pristine TiN(100), N atom (in C2H6N; bonded to 2 C, and to Ti of the surface) of the adsorbed product of the step HfCp(NMe2)3 → Hf(C5H5)(NMe2)2* + NMe2*, at a coverage of 0.86/nm² by r²SCAN ΔSCF on r²SCAN+rVV10 geometries (remark: not checked against measurements; the program warned about the relaxation's electronic state; the product may have lower forms) => initial-state part of the N 1s shift (relative to N bonded to 2 C and Hf in gaseous HfCp(NMe2)3, a mean over 3 such atoms, after adding the adsorbate-free surface's work function) -0.20 eV